DFT results

crystal  symmetry  system  experiment  functional  result
CsCl  Pm-3m  -4.5% biaxial strain in the (110) plane, other dimensions held  unstrained CsCl (Pm-3m): band gap 8.3 eV  AM05  calculated lowest direct bandgap 5.471 eV
ZrSi$_5$N$_8$  I$\bar{4}$, #82  [100] axis strained uniaxially by -0.8%  -  DFT-PBE  strain energy -0.227 meV per atom; stress along the uniaxial loading direction (positive for tension) 0.652 GPa